{"formula": "Si₇Sn", "sg": "Cm, No. 8", "case": "(001) plane strained biaxially by +1.6%, remaining dimensions unchanged", "xc": "GFN1-xTB (tight binding)", "lowest zone-centre optic mode frequency (negative when imaginary) [1/cm]": 62.86}
{"formula": "Be2Zn2STe3", "sg": "P-4m2", "xc": "r²SCAN", "lowest zone-centre optic mode frequency (negative when imaginary) [1/cm]": 50.62, "mean clamped-ion dielectric constant": 6.997, "long-wavelength index of refraction (isotropic average)": 2.645}
{"formula": "MoSi2-type AlAu₂", "case": "under biaxial strain of -1% in the (001) plane", "xc": "r²SCAN", "lowest zone-centre optic mode frequency (negative when imaginary) [1/cm]": 85.71}
{"formula": "In₂LaMgZn", "sg": "I4mm, No. 107", "xc": "PBEsol", "lowest zone-centre optic mode frequency (negative when imaginary) [1/cm]": 69.00, "phonon-limited in-plane resistivity ρ_ab at 300 K [μΩ cm]": 16.43, "c-axis electron-phonon resistivity at 300 K [μΩ cm]": 56.37, "electron-phonon coupling strength λ": 0.266, "300 K electron mean free path [nm]": 12.00}
{"formula": "cobalt digermanide", "sg": "Cmce, No. 64", "xc": "PET-OMat-S (machine-learned potential)", "lowest zone-centre optic mode frequency (negative when imaginary) [1/cm]": 106.7}
{"formula": "2H-WSe2", "sg": "P63/mmc", "case": "+1.5% biaxial strain in the (0001) plane", "xc": "rev-vdW-DF2", "lowest zone-centre optic mode frequency (negative when imaginary) [1/cm]": 22.03}
{"formula": "Mo2Ge", "sg": "P-31m", "xc": "PBEsol", "lowest zone-centre optic mode frequency (negative when imaginary) [1/cm]": 27.34}
{"formula": "V2Ru", "sg": "P4/mmm", "xc": "r²SCAN", "lowest zone-centre optic mode frequency (negative when imaginary) [1/cm]": 98.07}
{"formula": "hexagonal delafossite CuO₂Sc", "xc": "r2SCAN+D3(BJ)-ATM", "lowest zone-centre optic mode frequency (negative when imaginary) [1/cm]": 50.70, "mean clamped-ion dielectric constant": 5.520, "long-wavelength index of refraction (isotropic average)": 2.349, "birefringence (n_e − n_o)": -0.190}
{"formula": "Al₂GaN₄Y", "sg": "Pmm2, No. 25", "case": "uniaxial strain ∥ [010]: +2.4%", "xc": "r2SCAN+D3(BJ)-ATM", "lowest zone-centre optic mode frequency (negative when imaginary) [1/cm]": 137.1, "mean clamped-ion dielectric constant": 5.427, "long-wavelength index of refraction (isotropic average)": 2.330}
{"formula": "AuPS2", "sg": "Cm", "case": "+0.8% uniaxial strain along [001]", "xc": "HSE06+D3", "lowest zone-centre optic mode frequency (negative when imaginary) [1/cm]": 93.42}
{"formula": "AsGa₂In₂P₂Sb", "sg": "P2, No. 3", "case": "pressurized to 0.5 GPa", "xc": "PBEsol", "lowest zone-centre optic mode frequency (negative when imaginary) [1/cm]": 50.63}
{"formula": "InLaZn₄", "sg": "Cmmm, No. 65", "xc": "PET-OMAD-S (machine-learned potential)", "lowest zone-centre optic mode frequency (negative when imaginary) [1/cm]": 41.92}
{"formula": "Cd₂MgO₃", "sg": "P3̄m1, No. 164", "xc": "r²SCAN", "lowest zone-centre optic mode frequency (negative when imaginary) [1/cm]": 98.05, "lattice thermal conductivity at 300 K, averaged over x, y and z [W m⁻¹ K⁻¹]": 6.412, "in-plane (⊥ c) lattice thermal conductivity at 300 K [W m⁻¹ K⁻¹]": 6.520, "lattice thermal conductivity parallel to c (300 K) [W m⁻¹ K⁻¹]": 6.196, "average lattice thermal conductivity of the isotopically pure crystal at 300 K [W m⁻¹ K⁻¹]": 6.524}
{"formula": "CNTi₈", "sg": "Fm3̄m, No. 225", "xc": "HSE06", "lowest zone-centre optic mode frequency (negative when imaginary) [1/cm]": -167.8}
{"formula": "Zn3SSe2", "sg": "P3m1", "xc": "r²SCAN", "lowest zone-centre optic mode frequency (negative when imaginary) [1/cm]": 34.75, "lattice thermal conductivity at 300 K, averaged over x, y and z [W m⁻¹ K⁻¹]": 13.67, "in-plane (⊥ c) lattice thermal conductivity at 300 K [W m⁻¹ K⁻¹]": 15.06, "average lattice thermal conductivity of the isotopically pure crystal at 300 K [W m⁻¹ K⁻¹]": 14.21}
{"formula": "silicon(IV) oxide", "sg": "C2, No. 5", "case": "under biaxial strain of -2.4% in the (010) plane", "xc": "SevenNet-0+D3(BJ) (machine-learned potential)", "lowest zone-centre optic mode frequency (negative when imaginary) [1/cm]": 34.25}
{"formula": "AgPd₂Zn", "sg": "P4/mmm, No. 123", "xc": "PBEsol", "lowest zone-centre optic mode frequency (negative when imaginary) [1/cm]": 114.8}
{"formula": "AlCu₂Mn", "sg": "Fm3̄m, No. 225", "case": "lattice parameters set to MnNi₂Al values", "xc": "HSE06", "lowest zone-centre optic mode frequency (negative when imaginary) [1/cm]": 161.8}
{"formula": "IrBr3", "sg": "C2/m", "xc": "rVV10", "lowest zone-centre optic mode frequency (negative when imaginary) [1/cm]": 74.02}
{"formula": "Ge₄O₉Zn", "sg": "C2, No. 5", "xc": "rigid-ion Morse (force field)", "remark": "doubtful: it relaxed to a cell whose proportions differ from the given one's by over 8%", "lowest zone-centre optic mode frequency (negative when imaginary) [1/cm]": -76.06}
{"formula": "Cu₂HfTi₃", "sg": "P4mm, No. 99", "xc": "PET-OMat-S (machine-learned potential)", "lowest zone-centre optic mode frequency (negative when imaginary) [1/cm]": 84.76}
{"formula": "AsF₆NiRb", "sg": "P3, No. 143", "xc": "HSE06", "lowest zone-centre optic mode frequency (negative when imaginary) [1/cm]": 59.25}
{"formula": "Li3LaSb2", "sg": "P-3m1", "xc": "LDA", "lowest zone-centre optic mode frequency (negative when imaginary) [1/cm]": 88.72}